ReW<sub>3</sub>O<sub>12</sub> (space group Im-3m) was studied in PET-OMat-S (machine-learned potential), where its lowest optical phonon at the zone centre (negative if imaginary) equals 41.68 cm⁻¹.